Calculated properties

At the rVV10 level, As4 O1 S3 (P1) shows a calculated density of 3.760 g/cc, a mean nearest-neighbour (NN) spacing of 2.160 Å, an a-axis length of 5.472 Å, a lattice constant b of 5.499 Å, a lattice parameter c of 6.627 Å and a mean nearest-neighbour (NN) distance of sulfur for a coordination number of 2 of 2.336 Å.
At the r2SCAN level, Li4 Nb1 S8 Ta1 V2 (Imm2) shows a calculated density of 4.539 g/cc, a mean nearest-neighbour (NN) spacing of 2.459 Å, an a-axis length of 3.308 Å, a lattice constant b of 25.49 Å, a lattice parameter c of 5.728 Å and a mean nearest-neighbour (NN) distance of niobium for a coordination number of 6 of 2.488 Å.
At the HSE06 level, Ge1 Hf1 O8 Si1 Ti1 (Imm2) shows a calculated density of 6.328 g/cc, a mean nearest-neighbour (NN) spacing of 1.846 Å, an a-axis length of 6.269 Å, a lattice constant b of 6.448 Å, a lattice parameter c of 5.909 Å and a mean nearest-neighbour (NN) distance of germanium for a coordination number of 6 of 1.907 Å.
At the r2SCAN level, Os7Ru2As6 (R3) shows a calculated density of 14.22 g/cc, a mean nearest-neighbour (NN) spacing of 2.437 Å, an a-axis length of 6.927 Å, a lattice parameter c of 16.73 Å, a mean nearest-neighbour (NN) distance of ruthenium for a coordination number of 4 of 2.405 Å and a mean nearest-neighbour (NN) distance of osmium for a coordination number of 4 of 2.501 Å.
According to r2SCAN, Cd2Ta2O7 (cadmium pyrotantalate) (C2/m) has a calculated density of 6.763 g/cc, a mean nearest-neighbour (NN) spacing of 1.936 Å, an a-axis length of 6.748 Å, a lattice constant b of 9.413 Å, a lattice parameter c of 5.489 Å and a conventional-cell β of 100.2 deg.
At the HSE06 level, Be6 Hg2 Mg1 Te12 Zn3 (Cm) shows a calculated density of 5.677 g/cc, a mean nearest-neighbour (NN) spacing of 2.530 Å, an a-axis length of 42.81 Å, a lattice constant b of 4.207 Å, a lattice parameter c of 7.275 Å and a conventional-cell β of 99.78 deg.
According to r2SCAN, Au2 Ba2 O1 Sr2 (I4/mmm) has a calculated density of 6.407 g/cc, a mean nearest-neighbour (NN) spacing of 2.832 Å, an a-axis length of 5.206 Å, a lattice parameter c of 16.44 Å, a mean nearest-neighbour (NN) distance of barium for a coordination number of 2 of 2.603 Å and a mean nearest-neighbour (NN) distance of strontium for a coordination number of 2 of 3.004 Å.
At the PBEsol level, Ru2Rh2Co5Pt (C2/m) shows a calculated density of 12.18 g/cc, a mean nearest-neighbour (NN) spacing of 2.545 Å, an a-axis length of 8.428 Å, a lattice constant b of 2.606 Å, a lattice parameter c of 11.36 Å and a conventional-cell β of 101.3 deg.
At the r2SCAN level, MgCdHf2Pt3 (Pm) shows a calculated density of 13.64 g/cc, a mean nearest-neighbour (NN) spacing of 2.727 Å, an a-axis length of 7.806 Å, a lattice constant b of 4.539 Å, a lattice parameter c of 7.880 Å and a conventional-cell β of 109.8 deg.
According to r2SCAN, P1 Sb5 Y6 (C2/m) has a calculated density of 5.653 g/cc, a mean nearest-neighbour (NN) spacing of 2.989 Å, an a-axis length of 7.510 Å, a lattice constant b of 12.99 Å, a lattice parameter c of 7.497 Å and a conventional-cell β of 109.5 deg.
At the r2SCAN level, Ag1 Al4 Cu1 Ni6 (I4/mmm) shows a calculated density of 7.324 g/cc, a mean nearest-neighbour (NN) spacing of 2.457 Å, an a-axis length of 4.001 Å, a lattice parameter c of 17.89 Å, a mean nearest-neighbour (NN) distance of copper for a coordination number of 14 of 2.714 Å and a mean nearest-neighbour (NN) distance of silver for a coordination number of 14 of 2.716 Å.
At the r2SCAN level, Co1 Fe2 Ga8 Ru5 (I4/mmm) (remark: doubtful) shows a calculated density of 9.741 g/cc, a mean nearest-neighbour (NN) spacing of 2.554 Å, an a-axis length of 4.278 Å, a lattice parameter c of 22.98 Å, a mean nearest-neighbour (NN) distance of cobalt for a coordination number of 8 of 2.577 Å and a mean nearest-neighbour (NN) distance of ruthenium for a coordination number of 8 of 2.582 Å.